DFT results

SrPd4Si2 (space group P42/mnm), neutral Pd vacancy, 28-atom cell / DFT-r2SCAN / density of states within about 0.4 eV of the Fermi level 0.436 states/eV per atom